Calculated properties

Zr<sub>2</sub>CoNiSi<sub>4</sub> (Pm, monoclinic), hafnium-on-zirconium substitution (Hf<sub>Zr</sub>) (next to 2 Ni, 7 Si and 4 Zr), 25% Hf substitution
functional: DFT (PBEsol)
N(E) within ~0.4 eV of E<sub>F</sub>: 0.399 states/eV per atom

Ti<sub>3</sub>Ta<sub>3</sub>Ru<sub>4</sub>Cu<sub>2</sub> (P-3m1, trigonal), scandium-on-titanium substitution (Sc<sub>Ti</sub>) (14-fold site), 16.7% Sc substitution
functional: DFT (PBEsol)
N(E) within ~0.4 eV of E<sub>F</sub>: 0.577 states/eV per atom

YRu<sub>2</sub>Si<sub>2</sub> (I4/mmm, tetragonal), antimony-on-silicon substitution (Sb<sub>Si</sub>), site fraction 1/10
functional: AM05
N(E) within ~0.4 eV of E<sub>F</sub>: 0.498 states/eV per atom

Pt<sub>2</sub>GeSi (Pmn2<sub>1</sub>, orthorhombic)
functional: DFT (PBE)
N(E) within ~0.4 eV of E<sub>F</sub>: 0.252 states/eV per atom

Hf<sub>4</sub>C<sub>3</sub>N (Pm-3m, cubic)
functional: r2SCAN+rVV10
N(E) within ~0.4 eV of E<sub>F</sub>: 0.160 states/eV per atom

PdAu (R-3m, rhombohedral), +0.8% in-plane biaxial strain, (0001)-oriented (pseudocubic {111})
functional: vdW-DF-C09
remark: doubtful
N(E) within ~0.4 eV of E<sub>F</sub>: 0.638 states/eV per atom

Nb2CAs MAX phase (P63/mmc), Ge substituting for As, 1 in 8
functional: DFT (PBEsol)
N(E) within ~0.4 eV of E<sub>F</sub>: 0.351 states/eV per atom

Ga<sub>6</sub>N<sub>5</sub>P (P3m1, trigonal), neutral lithium interstitial (Li<sub>i</sub>), 36-atom host supercell
functional: AM05
N(E) within ~0.4 eV of E<sub>F</sub>: 0.097 states/eV per atom

TiWSi<sub>4</sub> (F222, orthorhombic)
functional: DFT (r2SCAN)
N(E) within ~0.4 eV of E<sub>F</sub>: 0.299 states/eV per atom

AgScBr<sub>4</sub> (R-3m, rhombohedral), neutral interstitial bromine (Br<sub>i</sub>), 24-atom host supercell
functional: PBE+D3(BJ)
N(E) within ~0.4 eV of E<sub>F</sub>: 0.787 states/eV per atom

SiSn (P1, triclinic), neutral hydrogen interstitial (H<sub>i</sub>), 32-atom host supercell
functional: DFT (PBE)
N(E) within ~0.4 eV of E<sub>F</sub>: 0.127 states/eV per atom

pyrite-type osmium diselenide, sulfur-on-selenium substitution (S<sub>Se</sub>), site fraction 1/16
functional: DFT (PBE)
remark: doubtful
N(E) within ~0.4 eV of E<sub>F</sub>: 0.099 states/eV per atom